{"compound": "tetragonal LaRu2P2", "space_group": "#139", "system": "Sr substituting for La, 1 in every 5 substituted", "method": "r²SCAN", "DOS within ~0.4 eV of E_F [states/eV per atom]": 0.448}